DFT results

At the PBEsol level, Li2ThGeSe2S2 in P2/m (remark: doubtful: the cell and its end members may not have kept one structure) shows a mixing energy relative to Li<sub>2</sub>ThGeSe<sub>4</sub> and Li<sub>2</sub>ThGeS<sub>4</sub> in the P2/m structure of 27.90 meV/atom.
According to revTPSS, Li2ThGeSeS3 in Pm (remark: doubtful: it includes the strain energy of another functional's geometry) has a mixing energy relative to Li<sub>2</sub>ThGeSe<sub>4</sub> and Li<sub>2</sub>ThGeS<sub>4</sub> in the P2/m structure of 16.24 meV/atom.